Calculated properties

[SevenNet-l3i5 (machine-learned potential)] FePtP [P4/nmm]: minimum optical phonon frequency ω_min at the Γ point (imaginary modes negative) = 58.06 cm^-1
[DFT-HSE06] BaLaRuO4 [I4mm]: cell volume per atom = 14 Å^3/atom
[DFT-PBEsol] BeZn2SeS2 [P3m1]: highest Gamma-point phonon wavenumber of the calculated cell = 534.2 cm^-1
[DFT-PBEsol] In2Ga2Al3As7 [R3m] (remark: doubtful: the gap is so narrow that the bands may be inverted): harmonic mean of the directional hole effective masses = 0.105 m_0
[DFT-PBEsol] Al8P4As3Sb [P3m1]: minimum optical phonon frequency ω_min at the Γ point (imaginary modes negative) = 33.35 cm^-1
[DFT-HSE06] HfSiC2 [Pmc21]: d_max from C to its first coordination shell = 2.106 angstrom
[DFT-PBEsol] half-Heusler TiRhBi: harmonic mean of the directional hole effective masses = 0.612 m_0, shear modulus (VRH average) = 44.71 GPa, Young's modulus E in the Hill approximation = 121.2 GPa, C11 = 201.4 GPa, C12 = 108.2 GPa
[PET-OMat-S (machine-learned potential)] V3Mo3N4 [P4mm]: minimum optical phonon frequency ω_min at the Γ point (imaginary modes negative) = 76.78 cm^-1
[DFT-PBEsol] AgCuAl2 [Cm]: minimum optical phonon frequency ω_min at the Γ point (imaginary modes negative) = 103.0 cm^-1, electron-phonon coupling constant λ = 0.385, electron mean free path λ (300 K) = 11.81 nm
[PBEsol+DMFT] Zr2Co [I4/mcm]: max. long-lived d moment (PM state) = 0.155 Bohr magnetons, maximum equal-time d-shell moment = 1.443 Bohr magnetons, quasiparticle mass enhancement = 1.131
[DFT-r2SCAN] Zr2Ni4ZnAl [P-3m1]: lattice constant a = 4.068 angstrom, unit-cell parameter c = 8.019 angstrom, density ρ = 7.362 g/cm^3, avg. NN distance rNN = 2.502 angstrom
[DFT-r2SCAN] TiTa2W3 [P4/mmm]: formation energy = 0.0 eV/atom